Calculated properties

r²SCAN+rVV10 gives LaRhH5 [Immm, orthorhombic] a theoretical density of 6.12 g/cm³, an energy above the convex hull of competing phases of 1 meV per atom, an E_coh of 3.68 eV per atom and a total DOS at the Fermi energy of 0.07 per eV per atom.
DFT (r2SCAN) gives K4ZnO2(O2) [C2/m] a cell volume per atom of 19.2 Å³/atom.
DFT (r2SCAN) gives TiSnO4 [Cmm2, orthorhombic] a theoretical density of 5.65 g/cm³ and an E_coh of 5.79 eV per atom.
DFT (r2SCAN) gives Li2NiZnGa2 [P-3m1, trigonal] a cell volume per atom of 12.8 Å³/atom.
r²SCAN+rVV10 gives In2ZrCl6 [P-31m, trigonal] a formation energy per atom of -1.64 eV per atom.
r²SCAN+rVV10 gives BaAg2Se2 [Pnma, orthorhombic] a cell volume per atom of 25.4 Å³/atom.
r²SCAN+rVV10 predicts that LiWO2N [Cc] has a static relative permittivity of 24.7.
r²SCAN with independent particles and HSE06's gap, where absorption reaches 1 per μm predicts that Hg2W2O7 [P-1, triclinic] has an absorption onset (α = 1 μm⁻¹) of 3.58 eV.
hybrid DFT (HSE06) gives half-Heusler TiRhSb [F-43m, cubic] a theoretical Eg (direct) of 2.40 eV and a theoretical band gap in the presence of spin-orbit coupling of 1.44 eV.
DFT (r2SCAN) predicts that SrOs2O6 [C2/m, monoclinic] has a formation energy per atom of -1.66 eV per atom.
hybrid DFT (HSE06) gives Ba2Pb2Al2O7 [P-3m1] a theoretical energy band gap of 3.93 eV.
PBEsol, from the optical spectrum predicts that Ca2MgIn3 [P3m1, trigonal] (wavelength: 300, thickness: 10) has a Drude plasma energy ħω_p of 3.57 eV.
hybrid DFT (HSE06) predicts that Na2PbSe2 [P-3m1, trigonal] has a theoretical Eg (direct) of 2.26 eV.
DFT (r2SCAN) gives LaNi3Pt2 [Cmmm, orthorhombic] a largest atomic magnetic moment of 0.62 μB, a volume magnetization μ0M of 0.20 T, a magnitude of the spin polarisation of the Fermi-level density of states of 49 % and an energy of the lowest non-ferromagnetic order relative to the ferromagnetic state of 22 meV per magnetic atom.
phonons alone in r²SCAN, at 300 K gives B2 YRh a r2SCAN electron mean free path at room temperature of 28.4 nm.
DFT (r2SCAN) predicts that cesium hexafluorotantalate(V) [Pa-3, cubic] has a static relative permittivity of 7.1.